Calculations on CoAuNi (space group I4mm) with HSE06 (remark: doubtful: the cell isn't fully relaxed) yield a lowest optical phonon at the zone centre (negative if imaginary) of 103.2 cm⁻¹.
With PBEsol+DMFT, we obtain for Mg2CoAl3 (space group P6_3/mmc) a largest lasting moment of a d shell in the paramagnet of 0.158 μB, a largest instantaneous moment of a d shell of 1.333 μB and a mass enhancement of the quasiparticles of 1.188.
Calculations on La6Cu3Ni (space group Amm2) (+0.5% [010] uniaxial strain) with PET-OMAD-S (machine-learned potential) (remark: without LO-TO splitting) yield a top optical phonon of 129 cm⁻¹.
Calculations on Mg7Zn (space group P-6m2) with PBEsol yield an energy of formation of 0.00 eV per atom.
With r²SCAN, we obtain for Ti2SiSb3 (space group P-4m2) a volume of 19.8 Å³ per atom.
With LAK, we obtain for SrRu2Ge2 (space group I4/mmm) a volume of 20.1 Å³ per atom.
Calculations on RuPdZn2 (space group P4/mmm) with HSE06 yield a calculated band gap of 0.00 eV.
Calculations on Ta2CrFe (space group Fm-3m) with PBEsol+DMFT yield a largest lasting moment of a d shell in the paramagnet of 0.236 μB, a largest instantaneous moment of a d shell of 1.772 μB and a mass enhancement of the quasiparticles of 1.282.
Calculations on ZnSiPSb (space group Cc) (-1.5% biaxial strain in the (001) plane) with PBEsol (remark: doubtful) yield a mean electronic relative permittivity of 14.36 and a long-wavelength refractive index (mean over directions) of 3.789.
With r²SCAN, we obtain for CaAg2Se4 (space group I4_1/a) a volume of 24.6 Å³ per atom.
Calculations on In2CdF4 (space group I4/mmm) with rVV10 yield a lowest optical phonon at the zone centre (negative if imaginary) of 56.41 cm⁻¹.
Calculations on Sc2InAl2N5 (space group R-3m) with r²SCAN yield a lowest optical phonon at the zone centre (negative if imaginary) of 102.2 cm⁻¹ and a lattice thermal conductivity across the c axis at 300 K of 12.26 W/(m K).
With LDA, we obtain for Zr4P2Se3S (space group Pm) (remark: doubtful: it includes the strain energy of another functional's geometry) an energy of mixing from Zr2PS2 and Zr2PSe2 in the R-3m structure of 0.779 meV/atom.
With MACE-MPA-0 (machine-learned potential), we obtain for Zr6ScGa2P3 (space group C2/m) (remark: without LO-TO splitting) a top optical phonon of 388 cm⁻¹.
Calculations on NaTlS (space group P3m1) with r²SCAN yield a volume of 27.4 Å³ per atom.
Calculations on SrSn4Se2S3 (space group Imm2) with r²SCAN (remark: doubtful: the cell and its end members may not have kept one structure) yield an energy of mixing from SrSn4Se5 and SrSn4S5 in the Immm structure of 5.459 meV/atom.
Calculations on NbW4Mo (space group C2/m) (-1.5% [010] uniaxial strain) with r²SCAN (remark: without LO-TO splitting) yield a top optical phonon of 272 cm⁻¹.
Calculations on Sc2CrAuC (space group P4/mmm) (at 4 GPa) with mBEEF yield a density of states within about 0.2 eV of the Fermi level of 0.452 states/eV per atom and a spin polarisation near the Fermi level of 11.02 %.
When unstrained AlAs (F-43m) is measured, the smallest direct gap is 3.01 eV (300 K). With GW (G₀W₀@HSE06), we obtain for wurtzite AlAs (space group P6_3mc) (+1.2% [0001] uniaxial strain) a calculated smallest direct gap of 3.018 eV.
With HSE06+D3(BJ), we obtain for Sn2O3 (space group C2/m) (biaxial ε_∥ = +2%, (001) plane) (remark: without LO-TO splitting) a top optical phonon of 695 cm⁻¹.
Calculations on RuCuZn2 (space group P4/mmm) with HSE06 yield an elastic constant C13 of 133.1 GPa, an elastic constant C33 of 216.2 GPa, an elastic constant C44 of 122.0 GPa, a Poisson's ratio (Hill average) of 0.287, a longitudinal speed of sound in a polycrystal of 5.325 km/s and a transverse speed of sound in a polycrystal of 2.911 km/s.
Calculations on Au2NiIn (space group I4/mmm) (on the lattice of Au2AgIn) with PBEsol+DMFT yield a largest lasting moment of a d shell in the paramagnet of 0.349 μB, a largest instantaneous moment of a d shell of 0.997 μB and a mass enhancement of the quasiparticles of 1.886.
With HSE06, we obtain for In4BAs5 (space group R3m) (on the lattice of Ga4BAs5) a calculated band gap of 0.00 eV.
With r2SCAN+SOC, we obtain for ReFeCo (space group P3m1) a net moment of 1.44 μB per atom.